Within r²SCAN, the (100) face of ThPt2 (I4/mmm) (4.1 Å film) is found to have a ⟨dNN⟩ of 2.829 angstrom, a slab thickness between the outermost nuclei of 2.413 angstrom and a minimum interatomic distance of 2.826 angstrom.

The (0001) surface of Ca2IrZn6 (P-3m1) (17.9 Å film) was studied in r²SCAN, where its ⟨dNN⟩ equals 2.681 angstrom, its slab thickness between the outermost nuclei equals 16.06 angstrom and its minimum interatomic distance equals 2.537 angstrom.

The (001) surface of CrPd3Au (C2/c) (9.0 Å film) was studied in PBEsol (remark: not the ground state), where its ⟨dNN⟩ equals 2.696 angstrom, its slab thickness between the outermost nuclei equals 6.942 angstrom and its minimum interatomic distance equals 2.662 angstrom.

The (100) face of AlB2P2As (I-4m2) (8.6 Å film) was studied in r²SCAN, where its ⟨dNN⟩ equals 2.055 angstrom, its slab thickness between the outermost nuclei equals 7.485 angstrom and its minimum interatomic distance equals 1.903 angstrom.

The (110) face of Ag2SnTiS4 (Pmn21) (10.5 Å film) was studied in HSE06, where its ⟨dNN⟩ equals 2.366 angstrom, its slab thickness between the outermost nuclei equals 10.46 angstrom and its minimum interatomic distance equals 2.195 angstrom.

Within r²SCAN, the (010) surface of Sc5BiTe4 (Immm) (8.8 Å film) is found to have a ⟨dNN⟩ of 2.856 angstrom, a slab thickness between the outermost nuclei of 6.407 angstrom and a minimum interatomic distance of 2.726 angstrom.

Within PBEsol, the (010) face of Ag2Cu3In (Cm) (6.1 Å film) is found to have a ⟨dNN⟩ of 2.478 angstrom, a slab thickness between the outermost nuclei of 5.815 angstrom and a minimum interatomic distance of 2.371 angstrom.

The (110) surface of Hf3Fe2Cu (P4/mmm) (4.4 Å film) was studied in r²SCAN, where its ⟨dNN⟩ equals 2.491 angstrom, its slab thickness between the outermost nuclei equals 2.233 angstrom and its minimum interatomic distance equals 2.444 angstrom.